Computed values

Q: What does HSE06 on r²SCAN+rVV10 geometries give for a free-standing (001) film of 8 cation layers cut from polar orthorhombic (Pca21) Hf0.5Zr0.5O2 (polar axis c, Hf and Zr in alternate planes, bare, faces named by its polarization as cut) (remark: not checked against measurements; the film left that phase as it relaxed, and what it became depends on the search)?
A: The surface excess energy per unit area relative to the parent crystal, averaged over both sides is 1.268 J m⁻², the ΔE vs. bulk monoclinic (P21/c) is 328.8 meV per cation and the vacuum level difference between the polar faces (positive minus negative) is 0.00 eV.